When a missing cadmium atom (VCd) in rhombohedral CdAlAsSe (R3m) is calculated with r²SCAN+rVV10 with HSE06 band edges (remark: further charges may be stable), the (-/2-) double acceptor level above the valence band is 1.23 eV and the (-/2-) double acceptor level below the conduction band is 0.78 eV.
When a vanadium-for-thulium substitution in rhombohedral RbTmO₂ (R-3m) is calculated with HSE06 (remark: 4f levels left out), the (2+/+) double donor level above the valence band is 1.51 eV, the (2+/+) double donor level below the conduction band is 3.65 eV, the (+/0) donor level above the valence band is 2.51 eV, the (+/0) donor level below the conduction band is 2.65 eV, the (0/-) acceptor level above the valence band is 3.79 eV and the (0/-) acceptor level below the conduction band is 1.37 eV.
When O on N's site in Hf2N2Se (P63/mmc) is calculated with HSE06, the (+/0) donor level above the valence band is 1.46 eV and the (+/0) donor level below the conduction band is 0.01 eV.
We ran HSE06 on a native nitrogen interstitial (Nᵢ) in anti-bixbyite Mg₃N₂ and found that its (+/0) donor level above the valence band is 1.79 eV, its (+/0) donor level below the conduction band is 0.97 eV, its (0/-) acceptor level above the valence band is 2.31 eV and its (0/-) acceptor level below the conduction band is 0.45 eV.